Formula, Symmetry, Case, Functional, Result
Sc₄H₁₁F, Cm, -, DFT (LDA), calculated energy separation between the highest filled and lowest empty states 0.000 eV
Bi2InO4F, C2/m, "(010) surface, 8.5 Å film", DFT-PBEsol, conduction band minimum below the vacuum level 4.00 eV
sinoite (Si₂N₂O), -, "Pd_{Si} center, 1 in every 24 substituted", hybrid DFT (HSE06), calculated largest gap near E_F 3.471 eV; calculated energy separation between the highest filled and lowest empty states 1.651 eV
Sr3CaO4, Pm-3m, "As substituting for O (next to 2 Ca and 4 Sr), 1 in 16", mBEEF, cell spin magnetic moment 0.998 Bohr magnetons; largest local spin magnetic moment μ_spin 0.362 Bohr magnetons
tetragonal double perovskite Cs₂AgAuCl₆, -, "(100) slab, 7.2 Å thick film", HISS+SOC, conduction band minimum below the vacuum level 4.56 eV
Sn2TeS6, P-31m, "sheet, 4 layers", HSE06+D3, ionization energy 6.34 eV
Ca₆S₅, C2/m, "Cl_{S} center (site 3 of 3), 1 in every 15 substituted", DFT (r2SCAN), calculated largest gap near E_F 2.223 eV; calculated energy separation between the highest filled and lowest empty states 0.000 eV
perovskite GdInO₃, -, "(100) slab, 8.8 Å thick film", DFT-PBEsol, surface energy per unit area 1.23 J m⁻²